{"formula": "tetragonal LuZnSn2", "sg": "P4/nmm, No. 129", "case": "r2SCAN structure", "xc": "HSE06 + Boltzmann transport with a constant mean free path", "remark": "not checked against measurements", "orbital magnetoresistance with the field perpendicular to the current (three-axis average, field × mean free path = 100 T nm) [%]": 3.2, "orbital magnetoresistance with the field perpendicular to the current (three-axis average, field × mean free path = 1000 T nm) [%]": 69, "longitudinal orbital MR ratio [ρ(B) − ρ(0)]/ρ(0) at Bℓ = 100 T nm, three-axis mean [%]": 2.0, "longitudinal orbital MR ratio [ρ(B) − ρ(0)]/ρ(0) at Bℓ = 1000 T nm, three-axis mean [%]": 38}
{"formula": "LaIrGe3", "sg": "I4mm", "case": "r2SCAN structure", "xc": "HSE06 + Boltzmann transport with a constant mean free path", "remark": "not checked against measurements", "orbital magnetoresistance with the field perpendicular to the current (three-axis average, field × mean free path = 100 T nm) [%]": 0.77, "orbital magnetoresistance with the field perpendicular to the current (three-axis average, field × mean free path = 1000 T nm) [%]": 29, "longitudinal orbital MR ratio [ρ(B) − ρ(0)]/ρ(0) at Bℓ = 100 T nm, three-axis mean [%]": 0.33, "longitudinal orbital MR ratio [ρ(B) − ρ(0)]/ρ(0) at Bℓ = 1000 T nm, three-axis mean [%]": 11}
{"formula": "orthorhombic TaReSi", "sg": "Ima2, No. 46", "case": "r2SCAN structure, axes c < a < b", "xc": "HSE06 + Boltzmann transport with a constant mean free path", "remark": "not checked against measurements", "orbital magnetoresistance with the field perpendicular to the current (three-axis average, field × mean free path = 100 T nm) [%]": 0.91, "orbital magnetoresistance with the field perpendicular to the current (three-axis average, field × mean free path = 1000 T nm) [%]": 42, "longitudinal orbital MR ratio [ρ(B) − ρ(0)]/ρ(0) at Bℓ = 100 T nm, three-axis mean [%]": 0.18, "longitudinal orbital MR ratio [ρ(B) − ρ(0)]/ρ(0) at Bℓ = 1000 T nm, three-axis mean [%]": 4.0}
{"formula": "orthorhombic YPdGa2", "sg": "Cmcm, No. 63", "case": "r2SCAN structure, axes a < c < b", "xc": "r2SCAN + Boltzmann transport with a constant mean free path", "remark": "not checked against measurements", "orbital magnetoresistance with the field perpendicular to the current (three-axis average, field × mean free path = 100 T nm) [%]": 0.76, "orbital magnetoresistance with the field perpendicular to the current (three-axis average, field × mean free path = 1000 T nm) [%]": 25, "longitudinal orbital MR ratio [ρ(B) − ρ(0)]/ρ(0) at Bℓ = 100 T nm, three-axis mean [%]": 0.29, "longitudinal orbital MR ratio [ρ(B) − ρ(0)]/ρ(0) at Bℓ = 1000 T nm, three-axis mean [%]": 8.8}
{"formula": "tetragonal KNb4O6", "sg": "P4/mmm, No. 123", "case": "r2SCAN structure", "xc": "r2SCAN + spin-orbit coupling + Boltzmann transport with a constant mean free path", "remark": "not checked against measurements", "orbital magnetoresistance with the field perpendicular to the current (three-axis average, field × mean free path = 100 T nm) [%]": 0.48, "orbital magnetoresistance with the field perpendicular to the current (three-axis average, field × mean free path = 1000 T nm) [%]": 22, "longitudinal orbital MR ratio [ρ(B) − ρ(0)]/ρ(0) at Bℓ = 100 T nm, three-axis mean [%]": 0.11, "longitudinal orbital MR ratio [ρ(B) − ρ(0)]/ρ(0) at Bℓ = 1000 T nm, three-axis mean [%]": 4.3}
{"formula": "Zr5AlPb3", "sg": "P63/mcm", "case": "r2SCAN structure", "xc": "PBEsol + Boltzmann transport with a constant mean free path", "remark": "not checked against measurements", "orbital magnetoresistance with the field perpendicular to the current (three-axis average, field × mean free path = 100 T nm) [%]": 4.8, "orbital magnetoresistance with the field perpendicular to the current (three-axis average, field × mean free path = 1000 T nm) [%]": 90, "longitudinal orbital MR ratio [ρ(B) − ρ(0)]/ρ(0) at Bℓ = 100 T nm, three-axis mean [%]": 2.2, "longitudinal orbital MR ratio [ρ(B) − ρ(0)]/ρ(0) at Bℓ = 1000 T nm, three-axis mean [%]": 30}
{"formula": "orthorhombic TaPtTe5", "sg": "Cmcm, No. 63", "case": "r2SCAN structure, axes a < b < c", "xc": "HSE06 + Boltzmann transport with a constant mean free path", "remark": "not checked against measurements; without dispersion, so weakly bound layers or chains may lie too far apart", "orbital magnetoresistance with the field perpendicular to the current (three-axis average, field × mean free path = 100 T nm) [%]": 2.7, "orbital magnetoresistance with the field perpendicular to the current (three-axis average, field × mean free path = 1000 T nm) [%]": 65, "longitudinal orbital MR ratio [ρ(B) − ρ(0)]/ρ(0) at Bℓ = 100 T nm, three-axis mean [%]": 1.4, "longitudinal orbital MR ratio [ρ(B) − ρ(0)]/ρ(0) at Bℓ = 1000 T nm, three-axis mean [%]": 16}
{"formula": "rhombohedral TlMo6S8", "sg": "R-3, No. 148", "case": "r2SCAN structure", "xc": "r2SCAN + spin-orbit coupling + Boltzmann transport with a constant mean free path", "remark": "not checked against measurements", "orbital magnetoresistance with the field perpendicular to the current (three-axis average, field × mean free path = 100 T nm) [%]": 2.0, "orbital magnetoresistance with the field perpendicular to the current (three-axis average, field × mean free path = 1000 T nm) [%]": 50, "longitudinal orbital MR ratio [ρ(B) − ρ(0)]/ρ(0) at Bℓ = 100 T nm, three-axis mean [%]": 1.1, "longitudinal orbital MR ratio [ρ(B) − ρ(0)]/ρ(0) at Bℓ = 1000 T nm, three-axis mean [%]": 30}
{"formula": "NaTl-type LiZn", "case": "r2SCAN structure", "xc": "PBEsol + Boltzmann transport with a constant mean free path", "remark": "not checked against measurements", "orbital magnetoresistance with the field perpendicular to the current (three-axis average, field × mean free path = 100 T nm) [%]": 0.43, "orbital magnetoresistance with the field perpendicular to the current (three-axis average, field × mean free path = 1000 T nm) [%]": 17, "longitudinal orbital MR ratio [ρ(B) − ρ(0)]/ρ(0) at Bℓ = 100 T nm, three-axis mean [%]": 0.29, "longitudinal orbital MR ratio [ρ(B) − ρ(0)]/ρ(0) at Bℓ = 1000 T nm, three-axis mean [%]": 9.0}
{"formula": "spinel CuRh2S4", "sg": "Fd-3m", "case": "r2SCAN structure", "xc": "LAK + Boltzmann transport with a constant mean free path", "remark": "not checked against measurements", "orbital magnetoresistance with the field perpendicular to the current (three-axis average, field × mean free path = 100 T nm) [%]": 2.9, "orbital magnetoresistance with the field perpendicular to the current (three-axis average, field × mean free path = 1000 T nm) [%]": 77, "longitudinal orbital MR ratio [ρ(B) − ρ(0)]/ρ(0) at Bℓ = 100 T nm, three-axis mean [%]": 1.2, "longitudinal orbital MR ratio [ρ(B) − ρ(0)]/ρ(0) at Bℓ = 1000 T nm, three-axis mean [%]": 19}
{"formula": "Mg3Hg", "sg": "R32", "case": "r2SCAN structure", "xc": "r2SCAN + Boltzmann transport with a constant mean free path", "remark": "not checked against measurements", "orbital magnetoresistance with the field perpendicular to the current (three-axis average, field × mean free path = 100 T nm) [%]": 9.2, "orbital magnetoresistance with the field perpendicular to the current (three-axis average, field × mean free path = 1000 T nm) [%]": 150, "longitudinal orbital MR ratio [ρ(B) − ρ(0)]/ρ(0) at Bℓ = 100 T nm, three-axis mean [%]": 4.9, "longitudinal orbital MR ratio [ρ(B) − ρ(0)]/ρ(0) at Bℓ = 1000 T nm, three-axis mean [%]": 59}
{"formula": "tetragonal YRh2B2C", "sg": "I4/mmm, No. 139", "case": "r2SCAN structure", "xc": "HSE06 + Boltzmann transport with a constant mean free path", "remark": "not checked against measurements", "orbital magnetoresistance with the field perpendicular to the current (three-axis average, field × mean free path = 100 T nm) [%]": 0.90, "orbital magnetoresistance with the field perpendicular to the current (three-axis average, field × mean free path = 1000 T nm) [%]": 22, "longitudinal orbital MR ratio [ρ(B) − ρ(0)]/ρ(0) at Bℓ = 100 T nm, three-axis mean [%]": 0.25, "longitudinal orbital MR ratio [ρ(B) − ρ(0)]/ρ(0) at Bℓ = 1000 T nm, three-axis mean [%]": 7.8}
{"formula": "orthorhombic Lu2Ni3Si5", "sg": "Ibam, No. 72", "case": "r2SCAN structure, axes c < a < b", "xc": "HSE06 + Boltzmann transport with a constant mean free path", "remark": "not checked against measurements", "orbital magnetoresistance with the field perpendicular to the current (three-axis average, field × mean free path = 100 T nm) [%]": 4.3, "orbital magnetoresistance with the field perpendicular to the current (three-axis average, field × mean free path = 1000 T nm) [%]": 92, "longitudinal orbital MR ratio [ρ(B) − ρ(0)]/ρ(0) at Bℓ = 100 T nm, three-axis mean [%]": 2.0, "longitudinal orbital MR ratio [ρ(B) − ρ(0)]/ρ(0) at Bℓ = 1000 T nm, three-axis mean [%]": 34}
{"formula": "NbIrSi", "sg": "Pnma", "case": "r2SCAN structure, axes b < a < c", "xc": "LAK + Boltzmann transport with a constant mean free path", "remark": "not checked against measurements", "orbital magnetoresistance with the field perpendicular to the current (three-axis average, field × mean free path = 100 T nm) [%]": 2.0, "orbital magnetoresistance with the field perpendicular to the current (three-axis average, field × mean free path = 1000 T nm) [%]": 76, "longitudinal orbital MR ratio [ρ(B) − ρ(0)]/ρ(0) at Bℓ = 100 T nm, three-axis mean [%]": 0.90, "longitudinal orbital MR ratio [ρ(B) − ρ(0)]/ρ(0) at Bℓ = 1000 T nm, three-axis mean [%]": 21}
{"formula": "Hf4Al3", "sg": "P6/mmm", "case": "r2SCAN structure", "xc": "HSE06 + Boltzmann transport with a constant mean free path", "remark": "not checked against measurements", "orbital magnetoresistance with the field perpendicular to the current (three-axis average, field × mean free path = 100 T nm) [%]": 2.0, "orbital magnetoresistance with the field perpendicular to the current (three-axis average, field × mean free path = 1000 T nm) [%]": 43, "longitudinal orbital MR ratio [ρ(B) − ρ(0)]/ρ(0) at Bℓ = 100 T nm, three-axis mean [%]": 0.69, "longitudinal orbital MR ratio [ρ(B) − ρ(0)]/ρ(0) at Bℓ = 1000 T nm, three-axis mean [%]": 21}
{"formula": "alpha-ZrSb2", "case": "r2SCAN structure, axes c < a < b", "xc": "LAK + Boltzmann transport with a constant mean free path", "remark": "not checked against measurements", "orbital magnetoresistance with the field perpendicular to the current (three-axis average, field × mean free path = 100 T nm) [%]": 3.0, "orbital magnetoresistance with the field perpendicular to the current (three-axis average, field × mean free path = 1000 T nm) [%]": 87, "longitudinal orbital MR ratio [ρ(B) − ρ(0)]/ρ(0) at Bℓ = 100 T nm, three-axis mean [%]": 0.94, "longitudinal orbital MR ratio [ρ(B) − ρ(0)]/ρ(0) at Bℓ = 1000 T nm, three-axis mean [%]": 15}